K<sub>2</sub>ReH<sub>6</sub> [Fm-3m] by DFT-PBE => ρ<sub>calc</sub> 2.96 g/cc, energy relative to competing phases 320 meV atom⁻¹, atomisation energy per atom 2.50 eV per atom
SrCaSiO<sub>4</sub> [P2<sub>1</sub>/c] by G0W0@r2SCAN, before the exciton => computed G₀W₀ quasiparticle gap (excitonic effects neglected) 7.57 eV
Cs<sub>2</sub>Co<sub>2</sub>O<sub>5</sub> [P2<sub>1</sub>] by r2SCAN+U => volume 21.2 Å³ per atom
Rb3Hg4F12 [Im-3m] by DFT-r2SCAN => ρ<sub>calc</sub> 5.98 g/cc, energy relative to competing phases -3 meV atom⁻¹, atomisation energy per atom 2.77 eV per atom, electronic DOS g(E<sub>F</sub>) 0.27 per eV per atom